First-principles data

## gas-phase ion-pair formation e⁻ + Ru(EtCp) → Ru⁺ + EtCp⁻ + e⁻
CCSD(T)//ωB97X-D3(BJ) results
remark: not checked against measurements; some of this molecule's thresholds have a large triples correction; an atom's spin-orbit lowering may be too small
minimum energy thermochemically required for the reaction at 0 K: 8.91 eV

## clean Ir(111), C atom (in C2H6B; bonded to 3 H and B, and to Ir of the surface) of reacted BMe3 (split into C2H6B (on Ir) and CH3 (on Ir)), coverage 0.98 per nm²
RPBE ΔSCF on r²SCAN+rVV10 geometries results
remark: not checked against measurements; other products may be lower
core-level C 1s binding-energy shift (relative to C bonded to 3 H and B in gaseous BMe3, after adding the adsorbate-free surface's work function): -1.00 eV

## isolated neutral O–Nb diatomic system, lowest electronic state found, spin-unrestricted
scalar-relativistic r²SCAN results
expectation value of S² at a separation of 0.45 Å: 0.75
expectation value of S² at a separation of 0.5 Å: 0.75
expectation value of S² at a separation of 0.6 Å: 0.77
expectation value of S² at a separation of 0.7 Å: 0.76
expectation value of S² at a separation of 0.8 Å: 3.75
expectation value of S² at a separation of 0.9 Å: 3.75

## amorphous InGaZnO_x (In/Ga/Zn molar ratio 4/2/3), O atom (bonded to 1 In, 1 Ga and 1 Zn; 3.04 Å from the defect) at an O vacancy (charge +2; the missing O was bonded to 3 In and 1 Ga; nearest metals In at 2.0 Å, In at 2.4 Å, In at 2.7 Å, Ga at 2.9 Å and In at 3.2 Å)
r²SCAN results
remark: not checked against measurements; a learned potential made the glass; without the cell's charged background, about 0.2 eV higher per unit of positive charge; with the core hole its sign may differ
initial-state O 1s core-level binding energy shift relative to the O average in the defect-free film: -0.02 eV
initial-state ΔBE(O 1s) vs. the same atom without the defect: 0.21 eV

## low-density amorphous InGaZnO4 (5.24 g/cm³) with an O vacancy, 168-atom sample no. 5
HSE06 (relaxed in HSE06) + transition-state theory with r²SCAN prefactors results
remark: a learned potential made the glass; not checked against measurements; the highest saddle's energy is only estimated; corrected for the glass's own relaxation
log10 of the effective defect diffusivity in cm²/s at 100 °C, Fermi level at the conduction band minimum, including trapping at charge 0: -28.3
log10 of the effective defect diffusivity in cm²/s at 200 °C, Fermi level at the conduction band minimum, including trapping at charge 0: -22.3
log10 of the effective defect diffusivity in cm²/s at 300 °C, Fermi level at the conduction band minimum, including trapping at charge 0: -18.3
log10 of the effective defect diffusivity in cm²/s at 400 °C, Fermi level at the conduction band minimum, including trapping at charge 0: -15.6

## Si2H6 on the monoclinic HfO2(-111) facet, hydroxylated with 2.3 terminal and 2.3 bridging OH per nm² and carrying 2.3 H2O per nm², coverage 0.76 per nm², intact
r²SCAN+rVV10 results
minimum H-Hf distance between adsorbate H and surface Hf: 2.38 Å
largest change in Si-H bond length on adsorption: 0.011 Å
largest-magnitude change in Si-Si bond length on adsorption (signed): -0.003 Å

## Ru_n cluster (n = 3) on a clean wurtzite ZnO(10-10) slab, lowest form found, unreacted with the surface
GGA-PBEsol results
remark: the same calculation in r2SCAN+rVV10 missed its lab check; rests on an intact structure that is metastable against reacting with the surface; the flat form isn't level
binding energy per atom relative to isolated adatoms (positive = bound): 1.99 eV
detachment energy of one atom to an isolated adatom: 2.70 eV

## one Sb atom on free-standing graphene with a six-atom hole (one ring) whose 6 rim atoms each carry one F
r²SCAN+rVV10 results
remark: this method missed its lab check; the highest hop lies on one face, not in the crossing
energy at the penetration transition state, referenced to the free atom: 1.53 eV
transition-state energy for passing through the sheet, relative to bulk Sb: 4.32 eV
E_TS for penetration vs. adatom on the pristine sheet: 1.70 eV

## amorphous InGaZnO_x (In/Ga/Zn molar ratio 2/1/1), Zn atom (bonded to 6 O; to 4 O without the defect; 3.81 Å from the defect) at an O vacancy holding one H (charge +1; as H on metal; the missing O was bonded to 3 In and 1 Zn; nearest metals Zn at 1.9 Å, In at 2.2 Å, In at 2.4 Å, In at 2.6 Å and In at 3.5 Å)
r²SCAN results
remark: not checked against measurements; a learned potential made the glass; without the cell's charged background, about 0.2 eV higher per unit of positive charge; with the core hole its sign may differ
initial-state Zn 1s core-level binding energy shift relative to the Zn average in the defect-free film: -0.10 eV
initial-state ΔBE(Zn 1s) vs. the same atom without the defect: -0.27 eV

## clean NiSi(010) (Pnma setting, b the shortest axis), O atom (in OH; bonded to H, and to Si of the surface) of reacted acetic acid (split into C2H3O (on Ni and Si) and OH (on Si)), coverage 0.89 per nm²
r²SCAN+rVV10 results
remark: the thin slab distorts; the surface is metastable, as it has a lower form; other products may be lower
oxygen–hydrogen bond length: 0.96 Å
O–Si(surf) bond length: 1.65 Å
vertical distance above the highest heavy atom of the adsorbate-free surface: 1.7 Å

## reaction of adsorbed cyclo[C(CC)CHCHCCHCH] with adsorbed O to adsorbed cyclo[C(CC)CCHCCHCH] and OH on Ru(10-11)
r²SCAN+rVV10//rev-vdW-DF2 results
remark: the same calculation in rev-vdW-DF2 missed its lab check
activation energy relative to the separately adsorbed reactants: 1.88 eV

## gas-phase dissociation GeHMe3⁺ → GeHMe2 + CH3⁺
ωB97M-V//ωB97X-D3(BJ) results
remark: not checked against measurements
dissociation energy D_0: 3.86 eV